Simulation summary

[DFT-r2SCAN] YMgFe2 (P63/mmc): total magnetic moment per atom = 0.0 μB/atom